We ran SOGGA on BaCaNb2O6 (Fm-3m) (P = 7.5 GPa) and found that its lowest zone-center optical phonon frequency (negative if imaginary) is -120.9 cm^-1. We ran TM on CaZnTe2 (P-31m) and found that its formation energy is -0.80 eV per atom. When LaYP2 (P4/mmm) is calculated with HSE06 hybrid DFT, the lowest zone-center optical phonon frequency (negative if imaginary) is 101.7 cm^-1. When Cs2Na2TiTe4 (C222) is calculated with PET-MAD-S 1.6 (machine-learned potential), the formation energy is -1.17 eV per atom. We ran PET-OMat-S (machine-learned potential) on In8PAs6Sb (R3m) (remark: without LO-TO splitting) and found that its maximum zone-center phonon frequency (no LO-TO splitting) is 290 cm^-1. We ran r2SCAN+D3(BJ) on SrAgO2 (C2/m) and found that its calculated E_g^dir is 0.950 eV. We ran rVV10 on AsSBr (P-1) and found that its first-shell As bond distance (max.) is 3.087 Å. We ran HSE06 hybrid DFT on MgLaScCd (F-43m) ([100] axis strained by +2%, remaining dimensions unchanged) (remark: without LO-TO splitting) and found that its maximum zone-center phonon frequency (no LO-TO splitting) is 213 cm^-1. We ran DFT (PBEsol) on AlGaTa2O8 (Cm) (remark: doubtful) and found that its m_h* (harmonic average over directions) is 2.924 m0. We ran vdW-DF3-opt1 on Hf2CGe (R3m) and found that its formation energy is -0.88 eV per atom. We ran r2SCAN-L on TiGaAl (P4/nmm) (at the lattice parameters of HfGaAl) and found that its electronic density of states near the Fermi level (within about 0.2 eV) is 0.586 states/eV per atom. We ran DFT-LDA on LaCr2Ge2C (P4/mmm) and found that its net magnetization is 0.48 Bohr magnetons per atom. We ran HSE06 hybrid DFT on ZrNbGe2Sb2 (P4mm) (-2% biaxial strain in the (001) plane) and found that its calculated bandgap is 0.00 eV. We ran r2SCAN+D3(BJ) on C3BrN (P21/m) (P = 3 GPa) and found that its lowest zone-center optical phonon frequency (negative if imaginary) is 59.59 cm^-1. When ZrTiAs2 (P63mc) is calculated with TM (remark: doubtful: it includes the strain energy of another functional's geometry), the formation energy is -1.12 eV per atom. When Hf6W3PdAu2 (Cmmm) is calculated with r2SCAN+D3(BJ), the volume per atom is 18.3 A^3/atom.